Computed values

L10 PdZn / HSE06 hybrid DFT / calculated VBM–CBM gap: 0.00 eV
RaSrSTe (R3m) / r2SCAN meta-GGA / ε(0): 12.0
AgAuMgY (F-43m) / optB86b-vdW / volume per atom: 20.5 A^3/atom
Ba4P2ClBr (P2/m) / r2SCAN meta-GGA / enthalpy of formation: -1.93 eV atom⁻¹